Computed values

crystal, symmetry, system, functional, result, measured
In2Na7IO10, C2/m, -, DFT-r2SCAN, formation energy -1.58 eV atom⁻¹, -
PtPd2Zr, Cmcm, (001) slab, DFT-r2SCAN, surface energy γ 1.65 J/m², -
Cr5S8, C2/m, -, DFT-r2SCAN, B0 70 GPa, -
Ru2MnSe5, Cmc21, -, r2SCAN+rVV10, crystallographic density Dx 7.33 g/cm³; energy above the lowest-energy combination of other phases 202 meV atom⁻¹; cohesive energy per atom 4.24 eV atom⁻¹, -
InCu6, R-3m, -, DFT-r2SCAN, crystallographic density Dx 8.87 g/cm³; energy above the lowest-energy combination of other phases 17 meV atom⁻¹; cohesive energy per atom 3.68 eV atom⁻¹; DOS at EF 0.30 per eV per atom, -
Co9LaSi4, I4/mcm, -, DFT-r2SCAN, largest local moment 1.66 μB; magnetization 0.68 T; absolute spin polarisation at the Fermi level 45 %; magnetic energy difference ΔE = E_other − EFM (lowest-energy other order) 21 meV per magnetic atom, -
Na2LiMnAs2, Ibam, (010) surface, DFT-r2SCAN, surface energy γ 0.31 J/m², -
1T-germanium disulphide, P-3m1, without spin polarization, r2SCAN+rVV10, crystallographic density Dx 3.82 g/cm³; cohesive energy per atom 3.69 eV atom⁻¹, "GeS2 (orthorhombic, Fdd2): density 2.94 g/cm³ (287 K); GeS2 (phase not stated): cohesive energy 3.63 eV per atom (heats of formation)"
Au2InSn2Si3, P3m1, -, DFT-r2SCAN, formation energy -0.03 eV atom⁻¹, -
Ga2SiO3, P1, -, DFT-r2SCAN, cell volume per atom 14.4 Å3/atom, -
CuSnO3, P-1, -, r2SCAN+rVV10, largest local moment 0.67 μB; magnetization 0.00 T; magnetic energy difference ΔE = E_other − EFM (lowest-energy other order) -13 meV per magnetic atom, -
Os3W, P-6m2, -, DFT-r2SCAN, magnetic moment per atom 0.00 μ_B/atom, -
Ta2Hf3Mg2N8H2, R-3m, -, DFT-r2SCAN, formation energy -1.35 eV atom⁻¹, -
MnCr2VTe6, R-3, (0001) surface, DFT-r2SCAN, surface energy γ 0.49 J/m², -
RuInO3, C2/c, -, DFT-r2SCAN, computed energy band gap 0.14 eV, -
Fe23Zn6O40, Cm, -, r2SCAN+U, magnetic moment per atom 1.10 μ_B/atom, -